DFT results

[PET-OMat-S (machine-learned potential)] Be₄TeO₃ (P4̄3m): maximum zone-centre vibrational frequency of the computational cell = 775.2 cm⁻¹
[HSE06+D3(BJ)] STe₂ (Fmmm): maximum zone-centre vibrational frequency of the computational cell = 249.4 cm⁻¹
[PET-OMat-S (machine-learned potential)] NbVNi₄ (Cmmm): maximum zone-centre vibrational frequency of the computational cell = 266.3 cm⁻¹
[DFT-r2SCAN] AuCuInGaTeSe3 (P1) (remark: doubtful: this method may have relaxed the cell to another structure than the given one): maximum zone-centre vibrational frequency of the computational cell = 240.7 cm⁻¹
[DFT-r2SCAN] Ca₄Ga₆O₁₃ (I4̄3m): maximum zone-centre vibrational frequency of the computational cell = 752.5 cm⁻¹
[DFT-PBEsol] LiSrCuCl6 (P312): maximum zone-centre vibrational frequency of the computational cell = 290.8 cm⁻¹, largest atomic spin magnetic moment = 0.737 Bohr magnetons
[PET-OMat-S (machine-learned potential)] La2NiPd3As4 (C222): maximum zone-centre vibrational frequency of the computational cell = 219.4 cm⁻¹, ΔH_mix relative to LaNi₂As₂ (I4/mmm) and LaPd₂As₂ (I4/mmm) = 11.74 meV atom⁻¹
[MACE-MPA-0 (machine-learned potential)] Cd2C (Fm-3m): maximum zone-centre vibrational frequency of the computational cell = 260.6 cm⁻¹
[SevenNet-0 (machine-learned potential)] Ti₃MoCo₂ (P4/mmm): maximum zone-centre vibrational frequency of the computational cell = 221.5 cm⁻¹
[DFT-HSE06] Be₂Cd₃STe₄ (Imm2): maximum zone-centre vibrational frequency of the computational cell = 524.2 cm⁻¹, ΔH_mix relative to Be₅STe₄ (Imm2) and Cd₅STe₄ (Imm2) = 27.13 meV atom⁻¹
[GAM] ordered K₀.₅Na₀.₅AgC₂N₂ (P2/m): maximum zone-centre vibrational frequency of the computational cell = 2193 cm⁻¹, ΔH_mix relative to NaAgC₂N₂ (R3̄m) and KAgC₂N₂ (R3̄m) = 3.636 meV atom⁻¹
[DFT-PBEsol] CaCu₂Se₂ (C2/m): maximum zone-centre vibrational frequency of the computational cell = 222.4 cm⁻¹
[DFT-PBEsol] BaPbHf₂O₆ (Cm): maximum zone-centre vibrational frequency of the computational cell = 620.6 cm⁻¹
[DFT-PBEsol] ordered Cd₀.₂₅Zn₀.₇₅Te (Pmm2): maximum zone-centre vibrational frequency of the computational cell = 186.3 cm⁻¹
[DFT-PBEsol] ordered Ba₀.₅Ca₀.₅O (P4/mmm): maximum zone-centre vibrational frequency of the computational cell = 355.9 cm⁻¹
[DFT-r2SCAN] MnHfBr₆ (R3̄): maximum zone-centre vibrational frequency of the computational cell = 223.9 cm⁻¹, largest atomic spin magnetic moment = 4.601 Bohr magnetons
[PET-MAD-S 1.6 (machine-learned potential)] AuNa₃ (I4/mmm): maximum zone-centre vibrational frequency of the computational cell = 205.6 cm⁻¹
[SOGGA] MgSe (I4̄m2): maximum zone-centre vibrational frequency of the computational cell = 302.5 cm⁻¹
[PET-OMat-S+D3(BJ) (machine-learned potential)] KZnAuSe₂ (Cmme): maximum zone-centre vibrational frequency of the computational cell = 226.3 cm⁻¹
[PET-MAD-S 1.6 (machine-learned potential)] KNaAl₂Po₃Te (C2): maximum zone-centre vibrational frequency of the computational cell = 329.4 cm⁻¹, ΔH_mix relative to Na₂Al₂Po₃Te (Fmm2) and K₂Al₂Po₃Te (Fmm2) = 7.190 meV atom⁻¹
[DFT-PBEsol] Sn2SiGe5 (Cm): maximum zone-centre vibrational frequency of the computational cell = 370.2 cm⁻¹, ΔH_mix relative to SnSi₃ (Cm) and SnGe₃ (Cm) = -1.375 meV atom⁻¹
[SevenNet-0 (machine-learned potential)] TaCoSi (F4̄3m): maximum zone-centre vibrational frequency of the computational cell = 316.6 cm⁻¹
[DFT-r2SCAN] ordered Rb₀.₅K₀.₅O (C2/c): maximum zone-centre vibrational frequency of the computational cell = 834.0 cm⁻¹
[DFT-r2SCAN] ordered Ta₀.₅Nb₀.₅CoGe (P4̄m2): maximum zone-centre vibrational frequency of the computational cell = 317.9 cm⁻¹, ΔH_mix relative to NbCoGe (F4̄3m) and TaCoGe (F4̄3m) = -0.335 meV atom⁻¹